Th2PbO5 (P4/nmm, No. 129) by HSE06 -> calculated band gap 3.35 eV
Co2FeTi(100) (P4/mmm, No. 123) by r²SCAN -> surface energy γ 2.36 J/m²
Zr6Mg2N9 (C2, No. 5) by r²SCAN -> crystal density 5.72 g/cc, cohesive energy per atom 6.45 eV atom⁻¹, total density of states (TDOS) at EF 0.139 per eV per atom
DyTlS2(0001) (R-3m, No. 166), another cut by r2SCAN+rVV10 (remark: may be polar) -> surface energy γ 0.94 J/m²
cubic cesium cadmium bromide by r2SCAN+rVV10 -> modulus of rigidity (G) 16 GPa, modulus of elasticity 40 GPa [lab value: CsCdBr3 (hexagonal, P63/mmc): shear modulus 7.7 GPa (G66 component)]
Bi2LaCa2OSe5 (P3m1, No. 156) by r2SCAN+rVV10 -> net spin moment 0.00 μB/atom
K4Hg2PoSe (Amm2) by r2SCAN+rVV10 -> formation energy -0.72 eV atom⁻¹
Ru2PrB2 (Fddd, No. 70) by r²SCAN -> average volume per atom 14.9 Å3/atom
In4TeSe3 (R3m) by r2SCAN+rVV10 -> formation energy -0.59 eV atom⁻¹
AlNaGeO4 (Pna21, No. 33) by r²SCAN -> bulk modulus B 51 GPa
NaCd26Se26I (F-43m) by HSEsol -> calculated band gap 1.45 eV
MoAlZnO4(11-20) (R3m, No. 160) by r²SCAN -> surface energy γ 2.00 J/m²
PdCo3 (R-3m, No. 166) by r²SCAN -> net spin moment 1.48 μB/atom
SnGeSi2H4 (Pm) by r²SCAN -> formation energy 0.13 eV atom⁻¹
ordered Cd0.5Zn0.5Te (I-42d, No. 122), hydrogen interstitial by r2SCAN+rVV10, against HSE06's band edges -> distance of the deepest charge transition level from the closer band edge 0.86 eV, donor transition level below the conduction band minimum 0.86 eV, EA − EV 1.02 eV, H⁺ interstitial formation energy at the valence band edge 1.17 eV
In4LaBa2B4N4 (P3m1, No. 156) by r²SCAN -> crystal density 5.03 g/cc, cohesive energy per atom 5.06 eV atom⁻¹, total density of states (TDOS) at EF 0.24 per eV per atom
BiMg2TaO6 (R3), (11-20) surface by r²SCAN -> surface energy γ 1.11 J/m²
ordered Na0.5Li0.5F (Pnma, No. 62) by TDDFT on the F centre (PBE0, in an embedded cluster) -> TDDFT mean energy of the F-centre absorption band 4.18 eV, TDDFT transition energy of the lowest F-center sub-band 3.77 eV, F-centre absorption band splitting by time-dependent density functional theory 0.89 eV
GaScZnO4(001) (P2/m, No. 10) by r²SCAN -> ionization potential 6.99 eV
ZrTiC (F-43m) by r²SCAN -> net spin moment 0.00 μB/atom
Ga13Cs3As10 (R-3, No. 148) by r2SCAN+rVV10 -> area-weighted mean surface energy from the Wulff construction 0.69 J/m², percentage area of the main crystallographic form in the equilibrium habit 29 %, flatness of the equilibrium crystal shape 1.01, nanoparticle formation energy (size 5 nm) -0.280 eV atom⁻¹
Nb4TiS4 (P-1, No. 2) by r²SCAN -> net spin moment 0.00 μB/atom
Zn6Al10B (R3m), (0001) surface by RPBE (remark: on the ZnAl3 side of (0001), next to Al and Zn) -> dissociative adsorption barrier of gas-phase N2 (RPBE) 1.88 eV, final-state energy EFS for N2 dissociation (adjacent fragments, RPBE) -2.21 eV
PdRe3Ta4 (P4/mmm, No. 123) by r²SCAN -> net spin moment 0.00 μB/atom